We ran rev-vdW-DF2 on SiHBr₂* → SiBr₂* + H* on the Si-terminated TaSi₂(101̄2) surface (remark: this method missed its lab check) and found that its activation energy from the adsorbed reactant is 0.17 eV.
We ran harmonic transition-state theory on optB88-vdW//rev-vdW-DF2 on the reaction Rh(C2H4)2(Cp)* → Rh(cyclo[CCHCHCHCH])(C2H4)2* + H* on Al/Rh-terminated RhAl(110) (remark: the same calculation in rev-vdW-DF2 missed its lab check on barriers) and found that its log₁₀ of the forward rate constant kf (s⁻¹) at 200 °C is 7.9, its log₁₀ of the forward rate constant kf (s⁻¹) at 300 °C is 8.7, its log₁₀ of the forward rate constant kf (s⁻¹) at 400 °C is 9.3, its 300 °C reverse rate constant per site at unit coverages, log10(k/s⁻¹) is -0.7 and its reactive sticking coefficient at 300 °C (log10) is -1.6.
When HfO₂:(Y,F) in the polar Pca2₁ phase, 12.5% cation-site Y and 6.25% anion-site F (stress-free, one Hf₂₈Y₄O₆₀F₄ SQS, homogeneous ferroelectric reversal along the tetragonal-mediated path) is calculated with DFT-LDA (remark: the same calculation in r2SCAN+rVV10 missed its lab check; real films switch at far lower fields), the ideal coercive field from the steepest point of the switching energy profile, forward is 16.2 MV/cm and the theoretical intrinsic coercivity from the steepest slope of the polarization-reversal path, backward is 13.7 MV/cm.
When gaseous BCl2(OMe) (name: dichloro(methoxy)borane) is calculated with binary-encounter-Bethe (BEB) theory on Hartree-Fock orbitals with an ωB97M-V threshold (remark: not checked against measurements), the total electron-impact ionization cross section at 12 eV is 0.0560 Å², the total electron-impact ionization cross section at 15 eV is 0.910 Å², the total electron-impact ionization cross section at 20 eV is 3.31 Å², the total electron-impact ionization cross section at 30 eV is 7.11 Å², the total electron-impact ionization cross section at 50 eV is 10.5 Å² and the total electron-impact ionization cross section at 70 eV is 11.3 Å².